1. gaseous IrO3, name: iridium trioxide: CCSD(T)//ωB97X-D3(BJ) (remark: not checked against measurements; a large triples correction; spin-contaminated) vertical ionization potential 10.11 eV
2. gaseous NiO2, name: nickel dioxide: B2GP-PLYP-D3(BJ)//ωB97X-D3(BJ) (remark: not checked against measurements; a ground state's spin is unsure) vertical ionization potential 10.39 eV, EA_v 3.95 eV, EA_ad 4.02 eV
3. gaseous GaCl3(NHMe2), name: trichloro(dimethylamine)gallium: r2SCAN-D4//ωB97X-D3(BJ) (remark: not checked against measurements) vertical ionization potential 10.08 eV, adiabatic ionisation energy (cation relaxes to weakly associated fragments) 9.13 eV, EA_ad 0.68 eV, vertical detachment energy (VDE) of the anion 2.43 eV
4. gaseous B(NH3), name: ammineboron: PBE0-D3(BJ)//ωB97X-D3(BJ) (remark: not checked against measurements; the neutral has a lower form) vertical ionization potential 6.17 eV, adiabatic ionization energy 6.09 eV, adiabatic EA with the anion optimized to a complex of weakly interacting fragments 3.45 eV